Simulation summary

compound  symmetry  case  measured  method  remark  result
CaCdF₄  R3̄m, rhombohedral  -  -  GGA-PBE  -  frequency of the lowest Γ-point optical mode (negative values denote imaginary frequencies) 106.4 cm-1; mean high-frequency relative permittivity 2.512; static refractive index n(0) averaged over directions 1.585; linear birefringence (e-ray index minus o-ray index) -0.006
WMoGeSi₃  Amm2, orthorhombic  -  -  GGA-PBE  -  DOS within ~0.2 eV of E_F 0.116 states/eV per atom
La3YN  Pm-3m  -  -  GGA-PBEsol  -  frequency of the lowest Γ-point optical mode (negative values denote imaginary frequencies) 76.45 cm-1
cubic SrFeO₃  -  FM state  SrFeO3 (cubic perovskite, Pm-3m): ordered moment 2.7 μB (for Fe, spiral order, near-stoichiometric oxygen)  GGA-PBEsol  -  DOS within ~0.4 eV of E_F 0.244 states/eV per atom; spin polarisation near the Fermi level -32.77 %; maximum atom-resolved spin moment 2.780 μ_B
InAlO₃  R3c, rhombohedral  -  -  GGA-PBE  -  K_0 168 GPa
Ni2PAs  Amm2  -  -  GGA-PBEsol  -  longest P bond length in the first coordination shell 2.371 angstrom
perovskite YCrO₃  -  -  -  HSE  not the ground state  theoretical energy gap 4.06 eV
Sc₄Fe₂InAl  Pmmm, orthorhombic  +1.2% (010) biaxial strain  -  GGA-PBE  -  volume per atom 18.4 Å3/atom